DFT-r2SCAN predicts that tetragonal Na2GeN2 (#139) (+1.5% (100) biaxial strain) has an energy relative to the unstrained cell of 2.795 meV/atom and a mean in-plane stress, positive in tension of 1.778 GPa. rVV10 predicts that trigonal ordered In0.5Ga0.5Se0.5Te0.5 (#156) (-1% (0001) biaxial strain) has an energy relative to the unstrained cell of 1.436 meV/atom and a mean in-plane stress, positive in tension of -0.746 GPa. DFT-PBEsol predicts that zinc-blende HgSe (under uniaxial strain of -1% in the [111] direction) has an energy relative to the unstrained cell of 0.508 meV/atom and a uniaxial stress, positive in tension of -0.561 GPa. PET-OMat-S (machine-learned potential) gives rhombohedral CoPdGe4 (#166) (-2% (0001) biaxial strain) an energy relative to the unstrained cell of 6.948 meV/atom and a mean in-plane stress, positive in tension of -3.257 GPa. MACE-MPA-0 (machine-learned potential) predicts that cubic RuNi3Si8 (#221) (+0.8% (001) biaxial strain) has an energy relative to the unstrained cell of 0.707 meV/atom and a mean in-plane stress, positive in tension of 1.038 GPa. DFT-PBEsol predicts that tetragonal NaLiSrSiO4 (#82) (-1% (001) biaxial strain) has an energy relative to the unstrained cell of 1.058 meV/atom and a mean in-plane stress, positive in tension of -1.422 GPa. DFT-PBEsol gives orthorhombic ordered CsSnCl2.5I0.5 (#38) (+2% (001) biaxial strain) an energy relative to the unstrained cell of 4.609 meV/atom and a mean in-plane stress, positive in tension of 0.982 GPa. CHGNet 0.3.0 (machine-learned potential) predicts that rhombohedral ordered Mg0.4Zn0.6S (#160) (+3.38% shear deformation between [1-100] and [11-20]) has an energy relative to the unstrained cell of 1.285 meV/atom and a shear stress of 0.564 GPa. SevenNet-0 (machine-learned potential) gives CoNiCuAl3 (P3m1) (+1.6% biaxial strain in the (11-20) plane) an energy relative to the unstrained cell of 3.492 meV/atom and a mean in-plane stress, positive in tension of 2.790 GPa. DFT-PBEsol predicts that tetragonal ordered Mg0.5Zn0.5O (#123) (uniaxially strained by +3% along [110], zero transverse strain) has an energy relative to the unstrained cell of 6.187 meV/atom and a uniaxial stress, positive in tension of 6.864 GPa. SevenNet-l3i5 (machine-learned potential) predicts that monoclinic LaSc5O9 (#8) (under uniaxial strain of -1.6% in the [010] direction) has an energy relative to the unstrained cell of 1.903 meV/atom and a uniaxial stress, positive in tension of -3.150 GPa. DFT-PBEsol gives In2GaAlP3Sb (Cm) (-1% biaxial strain in the (001) plane) an energy relative to the unstrained cell of 1.494 meV/atom and a mean in-plane stress, positive in tension of -0.978 GPa.